LiPb(CO3)2 (space group R-3) was studied in r2SCAN shifted to the HSE06 gap, where its calculated onset above band gap equals 0.31 eV, its onset of direct absorption at 10 per μm equals 1.21 eV and its efficiency of an ideal solar cell 0.5 μm thick by direct absorption equals 15.0 %.

The 193Ir Mössbauer spectrum of RhIrO4 (space group Cmmm) was studied in DFT-r2SCAN, where its quadrupole splitting (Ir) equals -3.46 mm/s, its field gradient Vzz (Ir) equals -20.4 ×10²¹ V/m² and its field gradient's asymmetry (Ir) equals 0.79.

A $\mathrm{Mg_{Cu}}$ center in Cu$_{2}$BaO$_{2}$ (space group No. 141) was studied in r2SCAN with HSE06 band edges (remark: further charges may be stable), where its transition level below conduction band (+1/0) equals 0.02 eV.

Within DFT-r2SCAN, the 193Ir nuclear gamma resonance (NGR) spectrum of Ga$_{3}$IrY$_{3}$Ge$_{2}$ (space group No. 189) is found to have a quadrupole splitting (Ir) of 0.82 mm/s, a field gradient Vzz (Ir) of 5.30 ×10²¹ V/m² and a field gradient's asymmetry (Ir) of 0.00.

Within DFT-HSE06, the $\mathrm{B_{C}}$-$\mathrm{Al_{Si}}$ associate in 4H-SiC (remark: shallow levels aren't counted) is found to have a highest stable charge of 4 e and a lowest stable charge of -2 e.

a Fm-3m Cu(100)/Pbca PdSe$_{2}$(001) stack was studied in r2SCAN+rVV10 with HSE06 band edges (remark: this method failed a lab check: a barrier's change between two metals on one substrate), where its electron barrier equals 0.26 eV.

Within DFT-r2SCAN, the 193Ir nuclear gamma resonance (NGR) spectrum of Zn$_{9}$Ir$_{2}$La (space group No. 141) is found to have a quadrupole splitting (Ir) of 2.84 mm/s, a field gradient Vzz (Ir) of 17.4 ×10²¹ V/m² and a field gradient's asymmetry (Ir) of 0.59.

Within DFT-r2SCAN, the 193Ir nuclear gamma resonance (NGR) spectrum of IrScSb (space group No. 62) is found to have a quadrupole splitting (Ir) of 1.58 mm/s, a field gradient Vzz (Ir) of 10.2 ×10²¹ V/m² and a field gradient's asymmetry (Ir) of 0.11.

Within r2SCAN+SOC, CoLaPO (space group No. 129) is found to have a magnetic anisotropy constant of -0.16 MJ/m³ and a magnetic anisotropy energy of -0.067 meV per magnetic atom.

I4$_{1}$/amd Sn(100)/Fd-3m ZnAl$_{2}$O$_{4}$(111) was studied in r2SCAN+rVV10, where its interface dipole equals -0.68 eV.

Fe$_{7}$Mn$_{2}$ (space group No. 164) was studied in r2SCAN+SOC, where its magnetic anisotropy constant equals -0.10 MJ/m³ and its magnetic anisotropy energy equals -0.0080 meV per magnetic atom.

Within r2SCAN+rVV10 with HSE06 band edges, I4/mcm TlInSe$_{2}$(110) covered by R-3m Ba$_{3}$As$_{2}$O$_{8}$(0001) (remark: this method missed its lab check) is found to have a conduction offset (film less substrate) of 2.76 eV.